First-principles data

[GW (G₀W₀@PBEsol)] Rb4AuI2Cl [#10]: calculated widest gap near the Fermi level = 5.385 eV, calculated gap between filled and empty levels = 5.385 eV